formula & system & method & remark & result \\
\hline
HNMe2 adsorbed on fluorinated monoclinic ZrO2(001), with 7.5 bridging F per nm² & coverage 0.93 per nm², intact & HSE06-D3//r2SCAN+rVV10 & not checked against measurements & binding energy to the surface (negative if bound) -1.66 eV \\
HF(ads) on Rh(100) & - & RPBE//rev-vdW-DF2 & the same calculation in rev-vdW-DF2 missed its lab check & ΔE$_{ads}$ (negative for stable adsorption) -0.03 eV \\
surface-bound Al(N(CH$_3$)$_2$)3 on NiAl(100) with aluminum termination & - & r2SCAN+rVV10//rev-vdW-DF2 & the same calculation in rev-vdW-DF2 missed its lab check & ΔE$_{ads}$ (negative for stable adsorption) -3.63 eV; energy of formation from Al(s), CH$_4$(g), NH$_3$(g) and H$_2$(g) 2.09 eV \\
EtSH adsorbed on fluorinated α-Al2O3(1-102), with 8.2 terminal F and 8.2 bridging F per nm² & molecular adsorption, coverage 0.82 nm⁻² & r2SCAN+rVV10 & not checked against measurements; the surface is metastable, as it has a lower form; a bond of the surface opens & binding energy to the surface (negative if bound) -0.80 eV \\
SiH(NMe2)3 adsorbed on amorphous HfO2 with 6.7 F per nm² & molecular adsorption, coverage 0.84 nm⁻² & HSE06-D3//r2SCAN+rVV10 & not checked against measurements; one small patch, and a learned potential made the glass; the surface is metastable, as it has a lower form & binding energy to the surface (negative if bound) -2.06 eV \\
CH3 adsorbed on Ir(111) precovered with 1.9 acac per nm² & 1.61 nm² cell, acac: acetylacetonate & RPBE//rev-vdW-DF2 & the same calculation in rev-vdW-DF2 missed its lab check on clean surfaces & ΔE$_{ads}$ (negative for stable adsorption) -1.72 eV \\
Ni(EtCp)2 adsorbed on Al-terminated Ni2Al3(10-11) & - & optB88-vdW//rev-vdW-DF2 & the same calculation in rev-vdW-DF2 missed its lab check & ΔE$_{ads}$ (negative for stable adsorption) -2.19 eV; formation energy w.r.t. Ni(s) + CH$_4$(g) + H$_2$(g) 12.86 eV \\
SiH3Cl adsorbed on Si-terminated tetragonal MoSi2(112) precovered with 3.6 (Cp) per nm² & lateral cell area: 1.65 nm² & rev-vdW-DF2 & this method missed its lab check on clean surfaces; the search may have missed a lower arrangement of the layer & ΔE$_{ads}$ (negative for stable adsorption) -0.29 eV \\
NH2 adsorbed on bare Ni(100) & coverage 1.04 per nm², intact & r2SCAN+rVV10 & this method missed its lab check & binding energy to the surface (negative if bound) -3.45 eV \\
HCl adsorbed on Si-terminated NbSi2(10-12) precovered with 13.7 O per nm² & 1.53 nm² cell & r2SCAN+rVV10//rev-vdW-DF2 & the same calculation in rev-vdW-DF2 missed its lab check on clean surfaces; the surface itself rearranges; the layer rearranges into a lower form than its reference; an adsorbed state may be short-lived; only a state on top of the layer, and a chemisorbed one may have been missed; may include a further rebuilding of the surface & ΔE$_{ads}$ (negative for stable adsorption) -0.27 eV \\
Cu(hfac)(vtms) adsorbed on Al-terminated θ-CuAl2(001) precovered with 1.6 CH3CH(CH2)CH3 per nm² & 1.83 nm² cell, hfac: hexafluoroacetylacetonate, vtms: vinyltrimethylsilane, SiC5H12 & rev-vdW-DF2 & this method missed its lab check on clean surfaces; the layer has a lower arrangement that the search missed & ΔE$_{ads}$ (negative for stable adsorption) -3.61 eV \\
Ru(acac)3 adsorbed on O-precovered Ru(10$\bar{1}$5) (5.9 O/nm²) & 1.69 nm² cell, acac: acetylacetonate & rev-vdW-DF2 & this method missed its lab check on clean surfaces; the layer rearranges into a higher form than its reference, and a lower one may exist; the search may have missed a lower arrangement of the layer & ΔE$_{ads}$ (negative for stable adsorption) -3.16 eV; adsorption energy difference from the bare surface (positive if weaker) 2.44 eV \\
adsorbed CH$_3$ on Al$_3$Sc(111) (mixed Al/Sc termination, N(CH$_3$)$_2$ precoverage 4.3 nm⁻²) & lateral cell area: 1.16 nm² & rev-vdW-DF2 & this method missed its lab check on clean surfaces & ΔE$_{ads}$ (negative for stable adsorption) -1.82 eV; adsorption energy difference from the bare surface (positive if weaker) 0.35 eV \\
MoO2Cl2 adsorbed on bare tetragonal W2N(001), of the β-Mo2N type & coverage 0.68 per nm², intact & vdW-DF2 & the same calculation in r2SCAN+rVV10 missed its lab check; the surface is metastable, as it has a lower form & binding energy to the surface (negative if bound) -5.32 eV \\
Al(CH3)3 adsorbed on Al-terminated Al3Ta(110) precovered with 8.6 Cl per nm² & 1.4 nm² cell & rev-vdW-DF2 & this method missed its lab check on clean surfaces; the surface itself rearranges; the layer rearranges into a lower form than its reference; the layer has a lower arrangement that the search missed; may include a further rebuilding of the surface & ΔE$_{ads}$ (negative for stable adsorption) -0.54 eV \\
NH$_2$/Nb(110), clean surface & molecular adsorption, coverage 0.81 nm⁻² & r2SCAN+rVV10 & this method missed its lab check & binding energy to the surface (negative if bound) -3.99 eV \\